Computed values

compound, system, functional, remark, result
all-(111) fcc Ir/rock-salt TaN/fcc Ir junction with 3 atomic planes of Ta-terminated TaN, "listed from the bottom up, matched at 4:3:4 surface cells, strained by up to 0.7%, each crystal's close-packed rows turned from the last one's by 30° then 30°, the two leads aligned", LAK + Landauer transport, the same calculation in r2SCAN missed its lab check on sharp joins of pure metals; an idealized interface, Sharvin-corrected specific resistance 0.950 fΩ m²; average probability of electron reflection 63.8 %; ballistic Landauer conductance per unit area 0.6710 ×10¹⁵ S/m²
the hcp Ti(0001) / fcc Cu(111) junction, "listed from the bottom up, matched at 3:4 surface cells, strained by up to 0.3%, each crystal's close-packed rows turned from the last one's by 30°", r²SCAN + Landauer transport, this method missed its lab check; an idealized interface; may not be converged, Sharvin-corrected specific resistance 4.80 fΩ m²; mean electron reflection probability for incidence from the lower Ti 75.8 %; mean electron reflectance for downward incidence from the upper Cu 85.0 %; ballistic Landauer conductance per unit area 0.1674 ×10¹⁵ S/m²
"Σ3 (11 11 -1)/(115) [1-10] asymmetric tilt grain boundary in iridium, fcc phase", -, PBEsol + SOC + Landauer transport, the same calculation in r2SCAN missed its lab check; may include another fault beside the boundary, Sharvin-corrected specific resistance 0.364 fΩ m²; 1 − T̄ for electrons incident from the (11 11 -1) grain (T̄ = mean transmission probability) 40.9 %; 1 − T̄ for electrons incident from the (115) grain (T̄ = mean transmission probability) 41.6 %; ballistic Landauer conductance per unit area 1.133 ×10¹⁵ S/m²
the fcc Cu(111) / C11b WSi2(110) junction, "listed from the bottom up, matched at 3:1 surface cells, strained by up to 1.9%, close-packed rows parallel", r²SCAN + Landauer transport, "this method missed its lab check on sharp joins of pure metals; an idealized interface; sensitive to the cell, as the crystal has few channels", Sharvin-corrected specific resistance 11.6 fΩ m²; mean electron reflection probability for incidence from the lower Cu 94.3 %; mean interface reflection probability for electrons from the upper WSi2 52.6 %; ballistic Landauer conductance per unit area 0.06316 ×10¹⁵ S/m²
CsCl-type RhAl(110) / O (14.3 atoms/nm²) / CsCl-type RhAl(110) stack, "listed from the bottom up, close-packed rows parallel", LAK + Landauer transport, the same calculation in r2SCAN missed its lab check on sharp joins of pure metals; an idealized interface, Sharvin-corrected specific resistance 8.47 fΩ m²; average probability of electron reflection 77.3 %; ballistic Landauer conductance per unit area 0.09133 ×10¹⁵ S/m²
fcc Cu(111) / D022 Al3V(112) junction, "listed from the bottom up, matched at 19:4 surface cells, strained by up to 2%, each crystal's close-packed rows turned from the last one's by 23°", r²SCAN + Landauer transport, "this method missed its lab check on sharp joins of pure metals; an idealized interface; sensitive to the cell, as the crystal has few channels", Sharvin-corrected specific resistance 17.9 fΩ m²; mean electron reflection probability for incidence from the lower Cu 96.3 %; mean interface reflection probability for electrons from the upper Al3V 51.1 %; ballistic Landauer conductance per unit area 0.04116 ×10¹⁵ S/m²
complex stacking fault on (1 1 1) with displacement vector 1/6[1 1 -2] in L12 Al3Lu, -, PBEsol + Landauer transport, the same calculation in r2SCAN missed its lab check on pure metals' clean boundaries, Sharvin-corrected specific resistance 1.08 fΩ m²; average probability of electron reflection 38.4 %; ballistic Landauer conductance per unit area 0.3555 ×10¹⁵ S/m²
Σ75 (7-51)[11-2] symmetric tilt grain boundary in bcc Mo, -, r²SCAN + Landauer transport, this method missed its lab check; may not be converged, Sharvin-corrected specific resistance 0.681 fΩ m²; average probability of electron reflection 44.6 %; ballistic Landauer conductance per unit area 0.6555 ×10¹⁵ S/m²
bcc W(110) / 4 atomic planes of hcp Ti(0001) / hcp Ru(0001) junction, "listed from the bottom up, matched at 10:9:12 surface cells, strained by up to 3.8%, each crystal's close-packed rows turned from the last one's by 0° then 29°", PBEsol + SOC + Landauer transport, the same calculation in r2SCAN missed its lab check on sharp joins of pure metals; an idealized interface, Sharvin-corrected specific resistance 3.27 fΩ m²; mean electron reflection probability for incidence from the lower W 67.6 %; mean electron reflectance for downward incidence from the upper Ru 86.2 %; ballistic Landauer conductance per unit area 0.2350 ×10¹⁵ S/m²
symmetrical Σ = 13 (320)[001] tilt boundary in f.c.c. gold, -, r²SCAN + Landauer transport, this method missed its lab check, Sharvin-corrected specific resistance 0.146 fΩ m²; average probability of electron reflection 11.6 %; ballistic Landauer conductance per unit area 0.7934 ×10¹⁵ S/m²
Σ39 (752)[-111] symmetric tilt grain boundary in bcc Ta, -, PBEsol + Landauer transport, the same calculation in r2SCAN missed its lab check, Sharvin-corrected specific resistance 0.696 fΩ m²; average probability of electron reflection 55.2 %; ballistic Landauer conductance per unit area 0.7926 ×10¹⁵ S/m²
asymmetric 35.4° grain boundary (1 -4 1)/(-11 -4 5) (Σ27) in CsCl-type IrAl, -, LAK + Landauer transport, the same calculation in r2SCAN missed its lab check on pure metals' clean boundaries; may not be converged, Sharvin-corrected specific resistance 10.3 fΩ m²; 1 − T̄ for electrons incident from the (1 -4 1) grain (T̄ = mean transmission probability) 74.3 %; 1 − T̄ for electrons incident from the (-11 -4 5) grain (T̄ = mean transmission probability) 74.6 %; ballistic Landauer conductance per unit area 0.07264 ×10¹⁵ S/m²
the Σ3 (112)[1-10] symmetric tilt grain boundary in fcc Ag, -, PBEsol + Landauer transport, the same calculation in r2SCAN missed its lab check; a lower structure may exist, Sharvin-corrected specific resistance 0.102 fΩ m²; average probability of electron reflection 8.11 %; ballistic Landauer conductance per unit area 0.7947 ×10¹⁵ S/m²
the Σ29 (423)[11-2] symmetric tilt grain boundary in fluorite CoSi2, -, r²SCAN + Landauer transport, this method missed its lab check on pure metals' clean boundaries, Sharvin-corrected specific resistance 1.85 fΩ m²; average probability of electron reflection 60.1 %; ballistic Landauer conductance per unit area 0.3254 ×10¹⁵ S/m²
Σ83 (735)[11-2] symmetric tilt grain boundary in rock-salt TaC, -, LAK + Landauer transport, the same calculation in r2SCAN missed its lab check on pure metals' clean boundaries, Sharvin-corrected specific resistance 1.42 fΩ m²; average probability of electron reflection 61.4 %; ballistic Landauer conductance per unit area 0.4331 ×10¹⁵ S/m²
all-(111) fcc Rh/rock-salt TaN/fcc Rh junction with 11 atomic planes of Ta-terminated TaN, "listed from the bottom up, matched at 4:3:4 surface cells, strained by up to 0.1%, each crystal's close-packed rows turned from the last one's by 30° then 30°, the two leads twinned", r²SCAN + Landauer transport, this method missed its lab check on sharp joins of pure metals; an idealized interface; it has moments that may be an artifact; a lower structure may exist, Sharvin-corrected specific resistance 1.78 fΩ m²; average probability of electron reflection 79.8 %; ballistic Landauer conductance per unit area 0.4474 ×10¹⁵ S/m²
asymmetric 77° grain boundary (3 -1 0)/(1 1 0) in δ-Ni2Si, -, PBEsol + Landauer transport, the same calculation in r2SCAN missed its lab check on pure metals' clean boundaries; may depend on the cell's size; may not be converged, Sharvin-corrected specific resistance 1.45 fΩ m²; 1 − T̄ for electrons incident from the (3 -1 0) grain (T̄ = mean transmission probability) 48.3 %; 1 − T̄ for electrons incident from the (1 1 0) grain (T̄ = mean transmission probability) 50.6 %; ballistic Landauer conductance per unit area 0.3407 ×10¹⁵ S/m²
the Si-terminated fluorite CoSi2(111) / C54 TiSi2(001) junction, "listed from the bottom up, matched at 7:4 surface cells, strained by up to 2.3%, each crystal's close-packed rows turned from the last one's by 10°, with a the shortest axis and c the longest", r²SCAN + Landauer transport, this method missed its lab check on sharp joins of pure metals; an idealized interface, Sharvin-corrected specific resistance 2.24 fΩ m²; average interface reflection coefficient for electrons coming from the CoSi2 below 68.8 %; mean interface reflection probability for electrons from the upper TiSi2 48.9 %; ballistic Landauer conductance per unit area 0.2627 ×10¹⁵ S/m²
interface of hexagonal close-packed rhenium (0001) with face-centered cubic iridium (111), "listed from the bottom up, strained by up to 0.7%, close-packed rows parallel", r²SCAN + Landauer transport, this method missed its lab check; an idealized interface, Sharvin-corrected specific resistance 0.844 fΩ m²; mean electron reflection probability for incidence from the lower Re 55.0 %; mean electron reflectance for downward incidence from the upper Ir 62.3 %; ballistic Landauer conductance per unit area 0.6944 ×10¹⁵ S/m²
C11b-WSi2 (411) twin, -, PBEsol + Landauer transport, "the same calculation in r2SCAN missed its lab check on pure metals' clean boundaries; sensitive to the cell, as the crystal has few channels", Sharvin-corrected specific resistance 23.8 fΩ m²; average probability of electron reflection 76.9 %; ballistic Landauer conductance per unit area 0.03236 ×10¹⁵ S/m²
fcc-Cu(111)/C11b-MoSi2(110) interface, "listed from the bottom up, matched at 3:1 surface cells, strained by up to 1.7%, close-packed rows parallel", LAK + Landauer transport, "the same calculation in r2SCAN missed its lab check on sharp joins of pure metals; an idealized interface; sensitive to the cell, as the crystal has few channels", Sharvin-corrected specific resistance 16.3 fΩ m²; mean electron reflection probability for incidence from the lower Cu 95.8 %; mean interface reflection probability for electrons from the upper MoSi2 55.6 %; ballistic Landauer conductance per unit area 0.04641 ×10¹⁵ S/m²
Σ17 (223)[1-10] symmetric tilt grain boundary in L12 Al3Sc, -, PBEsol + Landauer transport, the same calculation in r2SCAN missed its lab check on pure metals' clean boundaries, Sharvin-corrected specific resistance 1.55 fΩ m²; average probability of electron reflection 46.3 %; ballistic Landauer conductance per unit area 0.2982 ×10¹⁵ S/m²
fcc Cu(111)/F/fcc Cu(111) junction with 7.5 F atoms per nm², "listed from the bottom up, close-packed rows parallel, the two leads twinned", r²SCAN + Landauer transport, this method missed its lab check on sharp joins of pure metals; an idealized interface, Sharvin-corrected specific resistance 1.11 fΩ m²; average probability of electron reflection 55.4 %; ballistic Landauer conductance per unit area 0.4979 ×10¹⁵ S/m²
the C54 TiSi2(001) / about 10 Å of melt-quenched TaN / C54 TiSi2(001) junction, "the lowest in energy of 3 small samples, listed from the bottom up, close-packed rows parallel, with a the shortest axis and c the longest", r²SCAN + Landauer transport, this method missed its lab check on sharp joins of pure metals; a learned potential made the glass, Sharvin-corrected specific resistance 6.38 fΩ m²; average probability of electron reflection 77.5 %; ballistic Landauer conductance per unit area 0.1215 ×10¹⁵ S/m²